DFT results

TaLa3Sb2As3 (P63/mcm, hexagonal) by r²SCAN → magnetic moment 0.0 μB/atom
intermetallic HfCuGa (P63/mmc, hexagonal) by r²SCAN → volume 16 Å³/atom